Computed values

one-shot HSE06 on r²SCAN+rVV10 orbitals and geometries predicts that a free-standing (001) film of 2 cation layers cut from monoclinic (P21/c) ZrO2 (with 2 H2O taken up on each face per 27 Å² cell) (remark: not checked against measurements; sensitive to the arrangement of H) has a change in ionization potential relative to the bare film (from the bulk VBM, averaged over both surfaces) of -0.84 eV.

one-shot HSE06 on r²SCAN+rVV10 orbitals and geometries gives a free-standing (010) film of 6 cation layers cut from polar orthorhombic (Pca21) HfO2 (polar axis c, with 1 HF taken up on each face per 26 Å² cell) (remark: not checked against measurements; sensitive to the arrangement of H) a change in ionization potential relative to the bare film (from the bulk VBM, averaged over both surfaces) of 0.44 eV.

one-shot HSE06 on r²SCAN+rVV10 orbitals and geometries predicts that a free-standing (010) slab of polar orthorhombic (Pca21) Hf₀.₅Zr₀.₅O₂ with 6 cation layers (polar axis along c, alternating Hf and Zr planes, 2 H₂O adsorbed per 27 Å² surface cell on each side) (remark: not checked against measurements; sensitive to the arrangement of H) has a change in ionization potential relative to the bare film (from the bulk VBM, averaged over both surfaces) of -0.72 eV.

one-shot HSE06 on r²SCAN+rVV10 orbitals and geometries gives a free-standing (100) film of 6 cation layers cut from rutile (P42/mnm) TiO2 (2×2 cell, with 3 HCl taken up on each face per 54 Å² cell) (remark: not checked against measurements; sensitive to the arrangement of H) a change in ionization potential relative to the bare film (from the bulk VBM, averaged over both surfaces) of 0.43 eV.